Computed values

Compound, Functional, Remark, log10 k_fwd (s⁻¹) at 200 °C, log10 k_fwd (s⁻¹) at 300 °C, log10 k_fwd (s⁻¹) at 400 °C, "Common logarithm of the rate constant of the back reaction in s⁻¹ per site, at 300 °C and unit coverages", Common logarithm of the reaction probability per molecule striking the surface from the gas at 300 °C
SiF3N(CH3)2* → N(CH3)2* + SiF3* on the Mo/Si-terminated tetragonal MoSi2(110) surface, harmonic transition-state theory on r2SCAN+rVV10//rev-vdW-DF2, the same calculation in rev-vdW-DF2 missed its lab check on barriers; DFT didn't follow the whole path, 7.6, 8.4, 8.9, 3.7, -2.7